According to DFT-r2SCAN, orthorhombic ScCr$_6$Ge$_6$ (Amm2, #38) has an average volume per atom of 15 Å^3/atom.

At the DFT-r2SCAN level, MgAg6Al (P4/mmm) shows an average volume per atom of 17 Å^3/atom.